Simulation summary

1. amorphous form of InGaZnO₄, O atom (bonded to 1 In, 2 Ga and 1 Zn; 2.70 Å from the defect) at interstitial H (charge -1; as H on metal; nearest metals Ga at 1.6 Å, Zn at 1.8 Å, Ga at 2.9 Å, In at 3.0 Å and Ga at 3.2 Å): r2SCAN (remark: such values missed their lab check; a learned potential made the glass; usually not the lowest form at this charge) NQCC C_Q for ¹⁷O -2.56 MHz, quadrupolar asymmetry parameter η_Q 0.56